Crystal & Symmetry & Method & Result \\
\hline
Cu$_2$MgSnTe$_4$ & I-42m & Boltzmann equation in r2SCAN & fractional contribution of intermode tunnelling to κ$_{ph}$ at room temperature from the phonon Boltzmann equation in r2SCAN 1.20 %; lattice thermal conductivity anisotropy ratio κ$_{max}$/κ$_{min}$ at room temperature (BTE, r2SCAN) 1.21; smallest principal value of the lattice thermal conductivity tensor at room temperature from the Boltzmann transport equation with r²SCAN 5.32 W m-1 K-1; r2SCAN BTE mode-averaged phonon linewidth normalized by frequency at room temperature 1.58 %; lattice thermal conductivity (κ$_{xx}$ + κ$_{yy}$ + κ$_{zz}$)/3 at room temperature (r2SCAN, BTE) 6.06 W m-1 K-1 \\
In$_2$Ti$_6$Si$_2$O(PO$_4$)$_{12}$ & R-3 & HSE06 & calculated VBM–CBM gap 4.49 eV \\
CdSbS$_2$Br & C2/m & perturbation theory (r2SCAN) & ε$_∞$ (AMSET input) 7.6 \\
Au$_2$Al$_3$ & P-3m1 & r2SCAN, from the Fermi surface & mean intraband plasma frequency 6.77 eV \\
Sc$_3$Te$_4$ & I4/mmm & r2SCAN & calculated VBM–CBM gap 0.00 eV \\
Hf$_2$Zn$_3$ & I4/mmm & r2SCAN & average interband ε$_2$ from 800 to 2500 nm 36.6; mean absorption cross section per unit volume of a small sphere in water at wavelengths from 700 to 1350 nm 5.1 μm² per μm³; mean absorption cross section per unit volume of a small sphere in water at wavelengths from 400 to 700 nm 17.5 μm² per μm³ \\
Zn3MoN4 & Pmn21 & HSE06 & hole Fermi surface complexity factor (HSE06) 0.9; smallest eigenvalue of the HSE06 hole effective mass tensor 1.22 m0; HSE06 hole effective mass along the heaviest direction 1.59 m0; smallest HSE06-calculated vertical energy distance from the hole band to the next band near the VB edge 0.41 eV; assured hole complexity factor calculated with the HSE06 hybrid functional 0.9; assured m*$_{DOS}$,h (HSE06) 1.35 m0 \\
Na3Hg4Tl2 & Cccm & r2SCAN & average volume per atom 25.5 Å^3/atom \\
Ag$_2$BeGeO$_4$ & I-4 & perturbation theory (r2SCAN) & ε$_∞$ (AMSET input) 4.3 \\
SrO$_3$ & Aea2 & r2SCAN & highest principal lattice thermal conductivity (LTC) at room temperature from an r2SCAN phonon BTE calculation 2.60 W m-1 K-1 \\
ordered Mg$_{0.75}$Hg$_{0.25}$Te & P-43m & G0W0 from r2SCAN & calculated G₀W₀ quasiparticle gap to which the spectrum is aligned 2.49 eV; calculated G₀W₀ quasiparticle band gap 2.49 eV \\
BaLaCuTe$_3$ & Pnma & r2SCAN & net spin moment 0.00 μ_B/atom \\